[DD-PBE0 on HSE06 geometries] zircon-type ZrSiO4, N-F pair (N_O–F_O), net charge +1, electron spin 1/2, roughly Cs local symmetry: total fluorine spin population = 0.00 electrons, total nitrogen spin population = 0.88 electrons, total oxygen spin population = 0.13 electrons, total silicon spin population = 0.01 electrons, total zirconium spin population = -0.02 electrons
[r²SCAN on HSE06 geometries] zircon-type HfSiO4, P-F pair (P_Si–F_O), q = -1, S = 1/2, approximately C1 symmetry (remark: this charge is never the stable one): total fluorine spin population = 0.03 electrons, total hafnium spin population = 0.06 electrons, total oxygen spin population = 0.37 electrons, total phosphorus spin population = 0.50 electrons, total silicon spin population = 0.04 electrons
[HSE06 hybrid DFT] monoclinic HfO2, Sc-F pair (Sc_Hf–F_O), net charge +1, electron spin 1/2, host O site with 3 bonds to Hf averaging 2.08 Å, symmetry close to C1: total fluorine spin population = 0.01 electrons, total hafnium spin population = -0.03 electrons, total oxygen spin population = 1.03 electrons, total scandium spin population = -0.01 electrons
[PBEsol on HSE06 geometries] cubic Y2O3, F-F pair (F_O–F_O), q = -1, S = 1/2, approximately C1 symmetry: total fluorine spin population = 0.01 electrons, total oxygen spin population = 0.34 electrons, total yttrium spin population = 0.66 electrons
[PBEsol on HSE06 geometries] quartz-type GeO2, H-F pair (H_i–F_O), q = +1, S = 1/2, approximately C1 symmetry (remark: this charge is never the stable one): total fluorine spin population = 0.00 electrons, total germanium spin population = 0.46 electrons, total hydrogen spin population = 0.01 electrons, total oxygen spin population = 0.53 electrons
[PBEsol on HSE06 geometries] bixbyite In2O3, F-Zn pair (F_i–Zn_In), net charge -1, electron spin 1/2, host In site with 6 bonds to O averaging 2.18 Å, symmetry close to C1: total fluorine spin population = 0.07 electrons, total indium spin population = -0.01 electrons, total oxygen spin population = 0.92 electrons, total zinc spin population = 0.02 electrons